First-principles data

Co4As2P2SeS3 (P1, #1) by PBE0-1/3 -> isotropic aggregate VS 4.641 km s⁻¹, ΘD (elastic) 630.0 K
BaSr3Ag4P2As2 (Cm, #8) by PBEsol -> isotropic aggregate VS 2.435 km s⁻¹, ΘD (elastic) 279.0 K
CsKAg2O4 (C2) by HISS+SOC -> isotropic aggregate VS 1.443 km s⁻¹, ΘD (elastic) 168.7 K
Ni9In2Sb (P-3m1) by PET-OMat-S (machine-learned potential) -> isotropic aggregate VS 2.675 km s⁻¹, ΘD (elastic) 379.8 K
AgZn2I5 (P1, #1) by PBEsol (remark: doubtful: it relaxed to a cell whose proportions differ from the given one's by over 8%) -> isotropic aggregate VS 1.081 km s⁻¹, ΘD (elastic) 107.2 K
CrCu3Te2Se2 (Cmm2, #35) by MACE-MPA-0 (machine-learned potential) -> isotropic aggregate VS 1.626 km s⁻¹, ΘD (elastic) 184.0 K
Co3Al2Si (P4/mmm, #123) by PBEsol -> isotropic aggregate VS 4.034 km s⁻¹, ΘD (elastic) 602.0 K
MgYAgAu (I4/mmm, #139) by LDA -> isotropic aggregate VS 2.005 km s⁻¹, ΘD (elastic) 249.6 K
BaLaAgS3 (Cmcm, #63) by PBEsol -> isotropic aggregate VS 1.647 km s⁻¹, ΘD (elastic) 188.6 K
KRbLaYTe2S2 (P2/m, #10) by PBEsol -> isotropic aggregate VS 2.164 km s⁻¹, ΘD (elastic) 223.5 K
Zr4V3CrGe4 (C2/m, #12) by PBEsol -> isotropic aggregate VS 3.389 km s⁻¹, ΘD (elastic) 443.7 K
Sc2GeS4 (C2/m, #12) by PBEsol -> isotropic aggregate VS 3.156 km s⁻¹, ΘD (elastic) 379.5 K
CdGaAlSTe2Se (P1) by PET-MAD-S 1.6+D3(BJ) (machine-learned potential) -> isotropic aggregate VS 2.019 km s⁻¹, ΘD (elastic) 220.4 K
Ir4Bi4SeS3 (R3) by PET-MAD-S 1.6 (machine-learned potential) -> isotropic aggregate VS 2.562 km s⁻¹, ΘD (elastic) 310.9 K
LaScC (Pmmn, #59) by PBEsol -> isotropic aggregate VS 2.081 km s⁻¹, ΘD (elastic) 246.0 K
LaAuOS (Cmme) by PBEsol -> isotropic aggregate VS 2.004 km s⁻¹, ΘD (elastic) 251.5 K
HfPbGe2O8 (Pmmm, #47) by PBEsol -> isotropic aggregate VS 3.372 km s⁻¹, ΘD (elastic) 499.4 K
Ca6Te2S3Se (C2, #5) by PBEsol -> isotropic aggregate VS 3.036 km s⁻¹, ΘD (elastic) 339.2 K
lanthanum oxide (La2O3) (R-3c, #167) by r²SCAN -> isotropic aggregate VS 2.608 km s⁻¹, ΘD (elastic) 334.8 K [lab value: La2O3 (P-3m1): Debye temperature 433 K]
Cu2SiO3 (Cmc21, #36) by PBEsol -> isotropic aggregate VS 1.956 km s⁻¹, ΘD (elastic) 276.1 K
Ti3VC4 (Pm-3m, #221) by PET-OMAD-S (machine-learned potential) -> isotropic aggregate VS 5.435 km s⁻¹, ΘD (elastic) 845.2 K
ScAl4AgSe8 (R3m) by PBEsol -> isotropic aggregate VS 2.220 km s⁻¹, ΘD (elastic) 264.4 K
Ba2AgMg (Amm2) by PBEsol -> isotropic aggregate VS 1.350 km s⁻¹, ΘD (elastic) 133.8 K
Sr3CuAg2As3 (R32, #155) by PET-OMat-S (machine-learned potential) -> isotropic aggregate VS 2.213 km s⁻¹, ΘD (elastic) 250.7 K
Ti3RhCo2 (P4/mmm, #123) by PBEsol -> isotropic aggregate VS 2.545 km s⁻¹, ΘD (elastic) 361.1 K
InGa3Al2P2As4 (P1, #1) by GFN1-xTB (tight binding) -> isotropic aggregate VS 2.494 km s⁻¹, ΘD (elastic) 292.0 K
K2PtSeS (C2/c, #15) by rev-vdW-DF2 -> isotropic aggregate VS 1.909 km s⁻¹, ΘD (elastic) 214.7 K
FePtNi2 (P4/mmm, #123) by HSE06 -> isotropic aggregate VS 2.345 km s⁻¹, ΘD (elastic) 334.8 K
Ca2MgTe2S (Immm, #71) by BEEF-vdW -> isotropic aggregate VS 2.647 km s⁻¹, ΘD (elastic) 285.8 K
MgCu2SiS2Se2 (Fmm2, #42) by PBEsol -> isotropic aggregate VS 2.530 km s⁻¹, ΘD (elastic) 312.5 K
Hg2MgZn3S6 (Cm, #8) by MACE-MPA-0 (machine-learned potential) -> isotropic aggregate VS 2.120 km s⁻¹, ΘD (elastic) 249.4 K
CuIrGeS4 (Imma, #74) by PBEsol -> isotropic aggregate VS 3.022 km s⁻¹, ΘD (elastic) 389.2 K